First-principles data

Calculations on trigonal PtCuSn$_2$ in P$\bar{3}$m1, No. 164 with PET-OMAD-S (machine-learned potential) yield an elastic stiffness constant C$_{44}$ of 47.91 GPa.
With PET-OMat-S (machine-learned potential), we obtain for orthorhombic SrRuO$_3$ in Pnma, No. 62 (-2.4% equibiaxial strain in (100)) a strain energy of 11.54 meV per atom and an average in-plane stress (σ$_{xx}$ + σ$_{yy}$)/2 (tensile > 0) of -6.389 GPa.